Simulation summary

1. Sc3Sb2Te (No. 71): r²SCAN+rVV10 elongation of the equilibrium shape 1.01, flatness of the equilibrium shape 1, share of the equilibrium shape on its main form of face 62 %, mean surface energy of the equilibrium shape 0.69 J/m², formation energy of a 5 nm particle -1.066 eV per atom, sphericity of the equilibrium shape 0.82
2. CoGa3 (No. 136): r2SCAN elongation of the equilibrium shape 1, flatness of the equilibrium shape 1.05, mean surface energy of the equilibrium shape 1.12 J/m², formation energy of a 5 nm particle -0.050 eV per atom, sphericity of the equilibrium shape 0.93
3. FeCoGa2 (P4/mmm): r2SCAN elongation of the equilibrium shape 1.07, flatness of the equilibrium shape 1, share of the equilibrium shape on its main form of face 56 %, mean surface energy of the equilibrium shape 1.27 J/m², formation energy of a 5 nm particle 0.067 eV per atom, sphericity of the equilibrium shape 0.90
4. CsB4O6 (No. 55): r2SCAN (remark: with most of the surface rearranged) elongation of the equilibrium shape 2.12, flatness of the equilibrium shape 1.05, share of the equilibrium shape on its main form of face 38 %, mean surface energy of the equilibrium shape 0.44 J/m², formation energy of a 5 nm particle -2.350 eV per atom, sphericity of the equilibrium shape 0.85
5. MgTe (No. 216): r²SCAN+rVV10 elongation of the equilibrium shape 1, flatness of the equilibrium shape 1, share of the equilibrium shape on its main form of face 99 %, mean surface energy of the equilibrium shape 0.47 J/m², formation energy of a 5 nm particle -0.899 eV per atom, sphericity of the equilibrium shape 0.91
6. YNb2C3 (No. 164): r2SCAN elongation of the equilibrium shape 1.03, flatness of the equilibrium shape 1, share of the equilibrium shape on its main form of face 100 %, mean surface energy of the equilibrium shape 1.24 J/m², formation energy of a 5 nm particle -0.434 eV per atom, sphericity of the equilibrium shape 0.81
7. CaF2 (No. 62): r2SCAN elongation of the equilibrium shape 1.14, flatness of the equilibrium shape 1, share of the equilibrium shape on its main form of face 26 %, mean surface energy of the equilibrium shape 0.72 J/m², formation energy of a 5 nm particle -4.140 eV per atom, sphericity of the equilibrium shape 0.94; vs lab value: CaF2 (phase not stated): surface energy 0.45 J/m² (78 K)
8. KS9 (No. 15): r²SCAN+rVV10 elongation of the equilibrium shape 1.37, flatness of the equilibrium shape 1, share of the equilibrium shape on its main form of face 28 %, mean surface energy of the equilibrium shape 0.17 J/m², formation energy of a 5 nm particle -0.185 eV per atom, sphericity of the equilibrium shape 0.88
9. CaMn2AsN (No. 63): r2SCAN elongation of the equilibrium shape 1.61, flatness of the equilibrium shape 1.08, share of the equilibrium shape on its main form of face 66 %, mean surface energy of the equilibrium shape 0.98 J/m², formation energy of a 5 nm particle -0.742 eV per atom, sphericity of the equilibrium shape 0.88
10. Hf2ZrGe3Sb2Te (No. 129): r²SCAN+rVV10 elongation of the equilibrium shape 1, flatness of the equilibrium shape 1.98, share of the equilibrium shape on its main form of face 42 %, mean surface energy of the equilibrium shape 1.05 J/m², formation energy of a 5 nm particle -0.475 eV per atom, sphericity of the equilibrium shape 0.87
11. Zr5Pb2B8 (No. 166): r2SCAN elongation of the equilibrium shape 1, flatness of the equilibrium shape 9.02, share of the equilibrium shape on its main form of face 83 %, mean surface energy of the equilibrium shape 0.57 J/m², sphericity of the equilibrium shape 0.46
12. Dy2O3 (P-3m1): r²SCAN+rVV10 elongation of the equilibrium shape 1, flatness of the equilibrium shape 1.14, share of the equilibrium shape on its main form of face 61 %, mean surface energy of the equilibrium shape 1.32 J/m², formation energy of a 5 nm particle -3.792 eV per atom, sphericity of the equilibrium shape 0.90
13. orthorhombic Co2Si: r2SCAN elongation of the equilibrium shape 1.04, flatness of the equilibrium shape 1.01, share of the equilibrium shape on its main form of face 26 %, mean surface energy of the equilibrium shape 2.20 J/m², formation energy of a 5 nm particle -0.135 eV per atom, sphericity of the equilibrium shape 0.95
14. Sr7GeN6 (Pbcn): r2SCAN elongation of the equilibrium shape 1.03, flatness of the equilibrium shape 1.13, share of the equilibrium shape on its main form of face 29 %, mean surface energy of the equilibrium shape 0.89 J/m², formation energy of a 5 nm particle -0.631 eV per atom, sphericity of the equilibrium shape 0.95
15. Ti4MoB2HTe (No. 12): r2SCAN elongation of the equilibrium shape 1.04, flatness of the equilibrium shape 1.41, share of the equilibrium shape on its main form of face 38 %, mean surface energy of the equilibrium shape 1.77 J/m², formation energy of a 5 nm particle -0.437 eV per atom, share of the equilibrium shape on {001} 38 %
16. Cs2ZnTe2 (No. 12): r²SCAN+rVV10 elongation of the equilibrium shape 1.05, flatness of the equilibrium shape 1.62, share of the equilibrium shape on its main form of face 26 %, mean surface energy of the equilibrium shape 0.19 J/m², formation energy of a 5 nm particle -0.937 eV per atom, sphericity of the equilibrium shape 0.88
17. C54-TiSi2: r2SCAN elongation of the equilibrium shape 1.07, flatness of the equilibrium shape 1.17, share of the equilibrium shape on its main form of face 57 %, mean surface energy of the equilibrium shape 1.75 J/m², formation energy of a 5 nm particle -0.329 eV per atom, sphericity of the equilibrium shape 0.94
18. Sc4SbS2 (No. 63): r2SCAN elongation of the equilibrium shape 1.24, flatness of the equilibrium shape 1.02, share of the equilibrium shape on its main form of face 57 %, mean surface energy of the equilibrium shape 0.91 J/m², formation energy of a 5 nm particle -1.426 eV per atom, sphericity of the equilibrium shape 0.89
19. ordered Zr1.5Ti0.5In2Si3Te (No. 11): r²SCAN+rVV10 elongation of the equilibrium shape 1.06, flatness of the equilibrium shape 3.1, share of the equilibrium shape on its main form of face 59 %, mean surface energy of the equilibrium shape 0.70 J/m², formation energy of a 5 nm particle -0.412 eV per atom, sphericity of the equilibrium shape 0.74
20. Co2Pt9 (No. 12): r2SCAN elongation of the equilibrium shape 1, flatness of the equilibrium shape 1.01, mean surface energy of the equilibrium shape 1.81 J/m², formation energy of a 5 nm particle 0.126 eV per atom, sphericity of the equilibrium shape 0.91
21. BaBe13 (No. 147): r2SCAN (remark: with most of the surface rearranged) elongation of the equilibrium shape 1, flatness of the equilibrium shape 2.13, share of the equilibrium shape on its main form of face 54 %, mean surface energy of the equilibrium shape 1.11 J/m², share of the equilibrium shape on {100} 7 %
22. V13S24 (No. 12): r2SCAN elongation of the equilibrium shape 1.11, flatness of the equilibrium shape 1.57, share of the equilibrium shape on its main form of face 24 %, mean surface energy of the equilibrium shape 0.30 J/m², formation energy of a 5 nm particle -1.033 eV per atom, sphericity of the equilibrium shape 0.86
23. Ta13W6Pb (No. 63): r²SCAN+rVV10 elongation of the equilibrium shape 1.1, flatness of the equilibrium shape 6.74, share of the equilibrium shape on its main form of face 79 %, mean surface energy of the equilibrium shape 0.95 J/m², formation energy of a 5 nm particle 0.211 eV per atom, sphericity of the equilibrium shape 0.52
24. CsCu6O8 (No. 83): r2SCAN elongation of the equilibrium shape 2.95, flatness of the equilibrium shape 1, share of the equilibrium shape on its main form of face 84 %, mean surface energy of the equilibrium shape 0.41 J/m², formation energy of a 5 nm particle -0.721 eV per atom, sphericity of the equilibrium shape 0.74
25. RbHf7N8 (R-3m): r2SCAN elongation of the equilibrium shape 1
26. Ti5Si4 (No. 62): r2SCAN elongation of the equilibrium shape 1.02, flatness of the equilibrium shape 1.06, share of the equilibrium shape on its main form of face 15 %, mean surface energy of the equilibrium shape 2.10 J/m², formation energy of a 5 nm particle -0.571 eV per atom, sphericity of the equilibrium shape 0.97
27. Sr5Bi3O12 (No. 2): r2SCAN elongation of the equilibrium shape 1.06, flatness of the equilibrium shape 1.05, share of the equilibrium shape on its main form of face 16 %, mean surface energy of the equilibrium shape 0.90 J/m², formation energy of a 5 nm particle -2.035 eV per atom
28. rock-salt MnN (No. 225): r2SCAN elongation of the equilibrium shape 1, flatness of the equilibrium shape 1, share of the equilibrium shape on its main form of face 100 %, mean surface energy of the equilibrium shape 0.98 J/m², formation energy of a 5 nm particle -0.504 eV per atom
29. ZrAl8C7 (No. 166): r²SCAN+rVV10 elongation of the equilibrium shape 1, flatness of the equilibrium shape 1.25, share of the equilibrium shape on its main form of face 61 %, mean surface energy of the equilibrium shape 1.68 J/m², formation energy of a 5 nm particle -0.150 eV per atom, sphericity of the equilibrium shape 0.84
30. Sc2SbSe (No. 62): r2SCAN elongation of the equilibrium shape 1.08, flatness of the equilibrium shape 1.03, share of the equilibrium shape on its main form of face 30 %, mean surface energy of the equilibrium shape 0.84 J/m², formation energy of a 5 nm particle -1.338 eV per atom, sphericity of the equilibrium shape 0.95
31. CsSr5N10 (No. 65): r²SCAN+rVV10 elongation of the equilibrium shape 1.37, flatness of the equilibrium shape 2.09, share of the equilibrium shape on its main form of face 55 %, mean surface energy of the equilibrium shape 0.35 J/m², formation energy of a 5 nm particle -0.581 eV per atom
32. Sc27GeN24 (No. 123): r2SCAN elongation of the equilibrium shape 1, flatness of the equilibrium shape 1.15, share of the equilibrium shape on its main form of face 61 %, mean surface energy of the equilibrium shape 1.26 J/m², formation energy of a 5 nm particle -1.906 eV per atom, sphericity of the equilibrium shape 0.81